{"formula": "FeMn2B2", "sg": "P4/mbm", "case": "neutral Vac_Mn, 40-atom supercell", "xc": "r2SCAN meta-GGA", "average nearest-neighbor outward relaxation at the defect site [Å]": 0.005, "displacement d_max of the most displaced host atom [Å]": 0.073}